compound, space group, system, method, result
cubic Laves phase TiCo2, -, "Al substitutional on Ti, substitution level 1/8", r2SCAN+rVV10, D(E) averaged from about 0.4 eV below to about 0.4 eV above EF 1.318 states/eV per atom
(110) cubic ScCoCuIn surface, "F-43m, cubic", slab thickness = 8.8 Å, N12, work function Φ 3.62 eV
NiCu3, R-3m, "Pt substituting for Cu (site 3 of 4), 16.7% Pt", r2SCAN+SOC, D(E) averaged from about 0.4 eV below to about 0.4 eV above EF 0.717 states/eV per atom
(11-20) trigonal RbCrVCl6 surface, "P312, trigonal", slab thickness = 9.3 Å, hybrid DFT (HSE06), magnetic moment 0.67 Bohr magnetons per atom
ScMn3Rh3P4, P-6m2, -, DFT (PBEsol), lattice parameter a 6.732 angstrom; lattice constant c 3.525 angstrom; density ρ 7.709 g/cc; average nearest-neighbor distance ⟨dNN⟩ 2.362 angstrom; avg. distance from Sc to its 12 NNs 2.883 angstrom
TaRu2Rh, P4/mmm, "neutral Ru-on-Rh antisite, 32-atom cell, from the pure elements", DFT (PBEsol), defect formation enthalpy ΔHf 0.61 eV
tetragonal RbCuCl3, "I4/mcm, tetragonal", -, PET-OMat-S (machine-learned potential), ΔHf -1.29 eV atom⁻¹
tetragonal BaRu2BP, "I4mm, tetragonal", -, DFT (PBEsol), D(E) averaged from about 0.2 eV below to about 0.2 eV above EF 0.239 states/eV per atom; Voigt–Reuss–Hill shear modulus 52.61 GPa; Hill Young's modulus EH 133.2 GPa; C11 229.5 GPa; C12 76.29 GPa; C13 50.41 GPa